Simulation summary

* intermetallic ScW (#129), in the unit cell of TiW: r2SCAN N(E) within ~0.2 eV of E_F 0.725 states/eV per atom, Fermi velocity averaged over the Fermi surface 4.019 10⁵ m/s, direction-averaged Drude plasma frequency 4.967 eV, ab-plane unscreened plasma frequency 5.443 eV, Drude plasma frequency for light polarized along c 3.841 eV, bulk resistivity × MFP, directional mean 10.57 10⁻¹⁶ Ω m²
* HfZrSbP (#160): PBEsol bulk modulus B 127 GPa
* CrFe2Pd2 (I4/mmm): r2SCAN (remark: doubtful) volume 13.7 Å^3/atom
* titanium niobium tantalum carbide (TiNb2TaC4) (#47): PBEsol bulk modulus B 313 GPa
* silver gallium aluminum oxide (Ag2GaAlO4) (#164): PBEsol0 calculated E_gap 3.09 eV
* Sr2Mg2Ag4AlIn3 (#8): PBEsol bulk modulus B 52 GPa
* NiAs-type magnesium telluride, [1-100]–[11-20] shear strain: +4.5%: PBEsol static k value 19.1 [experiment: unstrained MgTe (β, wurtzite, P63mc): static permittivity = 6.1]
* intermetallic ZrAgAl2 (#123), in the unit cell of ZrCuAl2: SCAN+rVV10 N(E) within ~0.2 eV of E_F 0.375 states/eV per atom, Fermi velocity averaged over the Fermi surface 6.102 10⁵ m/s